Formula  Space group  Theory  Remark  Magnetization M [Bohr magnetons per atom]
ordered Ba0.5Sr0.5FeO3  R-3m, No. 166  r2SCAN+U  -  0.5
Mn3Fe6Ga3Ge2  P4mm  r²SCAN  -  0.0
GaNiY  Pnma, No. 62  r²SCAN  -  0.0
Mg2AlO2(BO3)  Pbam  r²SCAN  -  0.0
CaF4K2  Fd-3m, No. 227  r2SCAN+rVV10  -  0.0
Ca2LaPtGe2  Pnma  r²SCAN  -  0.0
Fe2SiTi  Fm-3m, No. 225  GGA-PBEsol  -  0.0
Cu2Al3  P-3m1  r²SCAN  -  0.0
Mg2SeS  P4/mmm  r2SCAN+rVV10  -  0.0
Er2LiNS2  P-3m1, No. 164  r²SCAN  4f moments left out  0.0
h-BN  -  r2SCAN+rVV10  -  0.0
ilmenite-type MgO3Sn  R-3, No. 148  r2SCAN+rVV10  -  0.0
Br6SnTh  P-6, No. 174  r2SCAN+rVV10  -  0.0
CrO3  Ama2, No. 40  r2SCAN+U  -  0.0
Ca2PBr  I41/amd  r²SCAN  -  0.0
NaCuSe  P4/nmm  GGA-PBE  -  0.0
Li2Er8H8S9  R3m  r²SCAN  4f moments left out  0.0
Ba2I2Ir  R-3m, No. 166  rev-vdW-DF2  the magnetic order is undecided  0.2
BaY2Se4  Pnma  r2SCAN+rVV10  -  0.0
AsSiU2  Cmcm, No. 63  r²SCAN  -  0.0
C6Sr2Th  I4/mmm, No. 139  r2SCAN+rVV10  -  0.0
KScTe3Zn  Cmcm, No. 63  r²SCAN  -  0.0
ordered Rb0.5Na1.5LiSb  R-3m, No. 166  r2SCAN+rVV10  -  0.0
KNb3O12Se2  R-3m, No. 166  HSE06+D3  -  0.0